When Ni2GeO4 [Fd-3m] (-3% uniaxial strain along [110]) is calculated with vdW-DF2, the volume per atom is 11 Å³ per atom. When Ge2SnSe2Te2 [C2/m] (on the lattice of Ge2PtSe2Te2) is calculated with rev-vdW-DF2, the mean density of states in a window of roughly ±0.2 eV centred on EF is 0.357 states/eV per atom.